DFT results

hexagonal Nb3Te4(10-10) deposited on tetragonal Sn(110) was studied in r²SCAN+rVV10, where its ideal work of separation equals 1.10 J/m2, its shortest distance across the interface equals 2.83 Å and its work function difference (Nb3Te4 minus Sn) equals -0.838 eV.

Within r²SCAN, zircon-type scandium vanadate is found to have a r2SCAN high-frequency relative permittivity of 4.66.

Within r²SCAN+rVV10, hexagonal C(0001) deposited on rhombohedral CsICl2(11-20) is found to have a shortest distance across the interface of 3.61 Å and an interface dipole (ID) of -0.357 eV.

P6/mmm TaB2(10-12) on Cmcm YBO3(100) was studied in r²SCAN+rVV10, where its shortest distance across the interface equals 2.12 Å and its interface dipole (ID) equals 2.04 eV.

ordered CdSe0.2S0.8 [#82] was studied in r²SCAN, where its formation energy equals -0.80 eV per atom.

Within r²SCAN+rVV10, WSeTe on SnS is found to have an interlayer adhesion energy of 19.2 meV Å⁻², an interlayer spacing of 3.62 Å and an interfacial dipole shift of -0.0922 eV.

Within a dielectric-dependent hybrid + spin-orbit coupling, LaScO3/CaHfO3, pseudomorphic on KTaO3(001) (remark: this method failed a lab check: barrier for electrons) is found to have a conduction-band offset (CaHfO3 minus LaScO3) of -0.0122 eV.

tetragonal Pt2Si(101) deposited on orthorhombic GeF2(101) was studied in r²SCAN+rVV10 (remark: this method failed a lab check: work of separation), where its ideal work of separation equals 0.808 J/m2.

Within r²SCAN with HSE06 band edges, the CoSi/AlAs(001) interface (remark: this method failed a lab check: a barrier's change between two contacts on one III–V crystal; this method failed a lab check: a barrier's change between two nitrides or other such compounds on Si or Ge) is found to have a Schottky barrier to the conduction band of 0.965 eV and a Schottky barrier to the valence band of 1.03 eV.

cubic PdCu3(100) deposited on triclinic HfZrO4(001) [baddeleyite (001)] was studied in r²SCAN+rVV10 (remark: this method failed a lab check: work of separation), where its ideal work of separation equals 1.44 J/m2.

Within r²SCAN+rVV10 with HSE06 band edges, SnS/Cu2WS4 bilayer is found to have a conduction-band offset (SnS minus Cu2WS4) of 0.783 eV.

Im-3m Mo(100) on Pm-3m Mg3NF3(100) was studied in r²SCAN+rVV10 with HSE06 band edges (remark: this method failed a lab check: a barrier's change between two metals on one substrate), where its Schottky barrier to the conduction band equals 1.84 eV and its Schottky barrier to the valence band equals 3.64 eV.